[DFT-r2SCAN] Ni3O6H2 [#2]: maximum local magnetic moment = 1.61 Bohr magnetons, saturation magnetic polarisation Js = 0.00 T, FM stabilisation energy against the most favourable competing order = -11 meV per magnetic atom
[DFT-r2SCAN] SnCa2SrS4 [#8]: total magnetic moment per atom = 0.00 Bohr magnetons per atom
[DFT-r2SCAN] Na2GeSi [#15]: volumetric mass density = 2.53 g/cm³, energy relative to competing phases = 2 meV atom⁻¹, crystal binding energy relative to isolated atoms = 2.81 eV per atom
[DFT-HSE06] Lu2O6 [#194]: calculated Eg = 4.49 eV